Calculations on a free-standing (100) film of 6 cation layers cut from polar orthorhombic (Pca21) HfO2 (polar axis c, with 1 H2O taken up on each face per 25 Å² cell) with r²SCAN+rVV10 (remark: not checked against measurements) yield an interlayer separation Δz between cation planes 1 and 2 (plane 1 at the surface, two-face average) of 2.614 Å, an interlayer separation Δz between cation planes 2 and 3 (plane 1 at the surface, two-face average) of 2.623 Å and an interlayer separation Δz between cation planes 3 and 4 (plane 1 at the surface, two-face average) of 2.620 Å.

Calculations on a self-supporting (100)-cut sheet of tetragonal anatase (I41/amd) TiO₂ made up of 7 layers of cations (pristine surface) with r²SCAN+rVV10 (remark: not checked against measurements) yield an interlayer separation Δz between cation planes 1 and 2 (plane 1 at the surface, two-face average) of 1.655 Å, an interlayer separation Δz between cation planes 2 and 3 (plane 1 at the surface, two-face average) of 2.048 Å and an interlayer separation Δz between cation planes 3 and 4 (plane 1 at the surface, two-face average) of 1.849 Å.

Calculations on a T-phase (P42/nmc) ZrO₂ (001) film with 6 layers of metal ions and vacuum on both sides (clean slab, indexed to a 3.6 × 3.6 × 5.2 Å bulk cell) with r²SCAN+rVV10 (remark: not checked against measurements) yield an interlayer separation Δz between cation planes 1 and 2 (plane 1 at the surface, two-face average) of 2.646 Å, an interlayer separation Δz between cation planes 2 and 3 (plane 1 at the surface, two-face average) of 2.626 Å and an interlayer separation Δz between cation planes 3 and 4 (plane 1 at the surface, two-face average) of 2.617 Å.

With r²SCAN+rVV10, we obtain for an unsupported (100) nanosheet comprising 7 cationic layers of antipolar Pbca-Hf₀.₅Zr₀.₅O₂ (indexed with a = 10.0 Å, b = 5.2 Å, c = 5.1 Å, alternating Hf/Zr layers, no adsorbates) (remark: not checked against measurements) a vertical distance from cation layer 1 to cation layer 2, counted from the face where the vacuum level is higher of 2.613 Å, a vertical distance from cation layer 2 to cation layer 3, counted from the face where the vacuum level is higher of 2.525 Å, a vertical distance from cation layer 3 to cation layer 4, counted from the face where the vacuum level is higher of 2.690 Å, a vertical distance from cation layer 4 to cation layer 5, counted from the face where the vacuum level is higher of 2.317 Å, a vertical distance from cation layer 5 to cation layer 6, counted from the face where the vacuum level is higher of 2.703 Å and a vertical distance from cation layer 6 to cation layer 7, counted from the face where the vacuum level is higher of 2.264 Å.

With r²SCAN+rVV10, we obtain for an unsupported w-ZnO(11-20) film (P6_3mc, 10 cation layers) (clean film held at -2% biaxial lattice strain) (remark: not checked against measurements) an interlayer separation Δz between cation planes 1 and 2 (plane 1 at the surface, two-face average) of 1.402 Å, an interlayer separation Δz between cation planes 2 and 3 (plane 1 at the surface, two-face average) of 1.721 Å, an interlayer separation Δz between cation planes 3 and 4 (plane 1 at the surface, two-face average) of 1.629 Å, an interlayer separation Δz between cation planes 4 and 5 (plane 1 at the surface, two-face average) of 1.670 Å and an interlayer separation Δz between cation planes 5 and 6 (plane 1 at the surface, two-face average) of 1.646 Å.

With r²SCAN+rVV10, we obtain for a free-standing (100) film of 6 cation layers cut from cubic (fluorite, Fm-3m) CeO2 (with 1 H2O taken up on each face per 29 Å² cell) (remark: not checked against measurements) an interlayer separation Δz between cation planes 1 and 2 (plane 1 at the surface, two-face average) of 2.702 Å, an interlayer separation Δz between cation planes 2 and 3 (plane 1 at the surface, two-face average) of 2.717 Å and an interlayer separation Δz between cation planes 3 and 4 (plane 1 at the surface, two-face average) of 2.714 Å.

Calculations on a free-standing β-Ga₂O₃ (001) slab (C2/m phase) with 6 cation layers (orientation referred to a 12.2 Å × 3.0 Å × 5.8 Å cell, in-plane strain ε_xx = ε_yy = -2%, uncovered faces) with r²SCAN+rVV10 (remark: not checked against measurements) yield an interlayer separation Δz between cation planes 1 and 2 (plane 1 at the surface, two-face average) of 2.915 Å, an interlayer separation Δz between cation planes 2 and 3 (plane 1 at the surface, two-face average) of 2.930 Å and an interlayer separation Δz between cation planes 3 and 4 (plane 1 at the surface, two-face average) of 2.796 Å.

Calculations on a cubic GaN (110) slab model (rock salt, Fm-3m, 7 cation layers, no substrate) (pristine surface) with r²SCAN+rVV10 (remark: not checked against measurements; it may have no barrier to the lower form; only metastable) yield an interlayer separation Δz between cation planes 1 and 2 (plane 1 at the surface, two-face average) of 1.308 Å, an interlayer separation Δz between cation planes 2 and 3 (plane 1 at the surface, two-face average) of 1.617 Å and an interlayer separation Δz between cation planes 3 and 4 (plane 1 at the surface, two-face average) of 1.463 Å.